{"formula": "C", "sg": "Fd-3m", "case": "Ti on C's site, charge -1, spin 1/2, about D2d symmetry, nucleus: C with 4 C at 1.53 to 1.55 Å, 4.37 Å from the atom with the most spin, mean of 8 alike", "xc": "HSE06", "isotropic ¹³C hyperfine coupling a [MHz]": 2.77, "axial ¹³C hyperfine coupling b (A∥ = a + 2b) [MHz]": 0.23, "net spin on the atom (in its Voronoi cell) [electrons]": 0.001}
{"formula": "4H-SiC", "sg": "P63mc", "case": "Cr on Si's site, 4H polytype, charge -2, spin 2, on the quasi-cubic site of Si, about C3v symmetry, nucleus: C with 4 Si at 1.87 to 1.92 Å, 4.8 Å from the atom with the most spin, mean of 3 alike", "xc": "DD-PBE0 on HSE06 geometries", "isotropic ¹³C hyperfine coupling a [MHz]": 1.80, "axial ¹³C hyperfine coupling b (A∥ = a + 2b) [MHz]": 0.22, "net spin on the atom (in its Voronoi cell) [electrons]": 0.004}